[optB88-vdW//PBE0-D3(BJ)] the gas-phase reaction Al(CH2CHCH2)(C2H5)2 → Al(CH2CHCH2)(C2H5) + C2H5 (remark: not checked against measurements): ΔH_298K of reaction = 284.7 kJ mol⁻¹